Computed values

Formula; Space group; Theory; Atomic volume [Å3/atom]
NaSH; No. 11; PBE+D3(BJ); 16.3